Simulation summary

r²SCAN gives Hf₂TcRu [#225] a mean Bader basin volume (Hf) of 13.1 Å³, a mean Bader basin volume (Tc) of 20.6 Å³ and a mean Bader basin volume (Ru) of 21.1 Å³.
r²SCAN+U gives MnRh2IrO8 [Cmmm] a wavelength (dip in reflectance) of 530 nm and a reflectance (dip in reflectance) of 27 %.
r²SCAN gives VCr₂Pd₉ [#123] a formation energy of -0.20 eV per atom.
r²SCAN+rVV10 predicts that C₁₅H₁₀ClNO [#2] has a quadrupole coupling size (N) of 5.91 MHz, a highest NQR line (N) of 5.39 MHz, a field gradient Vzz (Cl) of 34.5 ×10²¹ V/m², a field gradient's asymmetry (Cl) of 0.13, a quadrupole coupling size (Cl) of 68.1 MHz and a highest NQR line (Cl) of 34.2 MHz.
r²SCAN predicts that ZrNbN₂ [#57] has a states at the Fermi level of 0.32 per eV per atom.
HSE predicts that PbSe₂O₅ [#14] has a calculated band gap of 4.54 eV.
r²SCAN+rVV10 predicts that Ba₂InZrSe₅ [#36] (remark: metallic, and in good metals electrons carry most of the heat) has a bulk over shear modulus of 1.86, a longitudinal sound speed of 3.58 km/s, a transverse sound speed of 2.00 km/s, a mean sound speed of 2.23 km/s, a Debye temperature of 217 K and a minimum lattice thermal conductivity of 0.45 W/(m K).
r²SCAN gives Sr₃Au₂Ga₄ [#12] a mean Bader basin volume (Sr) of 19.8 Å³, a mean Bader basin volume (Au) of 32.8 Å³ and a mean Bader basin volume (Ga) of 25.9 Å³.
r²SCAN gives HfZrSi₂ [#11] a states at Fermi level with spin-orbit coupling of 0.20 per eV per atom and a cohesive energy with spin-orbit coupling of 6.15 eV/atom.
r²SCAN predicts that Th₃Ir₂Ge₄ [#12] has a unscreened plasma energy of free electrons of 2.38 eV, a least unscreened plasma energy over polarisations of 2.14 eV, a lowest plasmon of 15.28 eV, a sunlight absorbed by an opaque piece of 49 %, a daylight through a 10 nm film of 26 % and a width of hyperbolic range of 0.00 eV.
r²SCAN+rVV10 predicts that TlOs₂O₂Cl₆ [#12] has a nearest neighbours (Os–O) of 1.83 Å, a nearest neighbours (Os–Cl) of 2.33 Å and a nearest neighbours (Tl–Cl) of 3.15 Å.
r²SCAN predicts that Sr7Pd2Ag2 [Imm2] has a bulk modulus of 26 GPa.
HSE gives Cr₂RhWO₈ [#65] a calculated least direct gap of 1.22 eV.
r²SCAN predicts that CoPt [#51] has a permittivity at 633 nm (ε1) of -11 and a permittivity at 633 nm (ε2) of 33.
r²SCAN+U+rVV10 gives RbTlCoI₄ [#11] an energy above hull of 7 meV/atom, a density of 5.06 g/cm³ and a formation energy with spin-orbit coupling of -0.787 eV/atom.
r²SCAN+rVV10 predicts that HgBiSb [#12] has an interband ε2 (3 eV) of 3.3 and an interband ε2 (5 eV) of 3.1.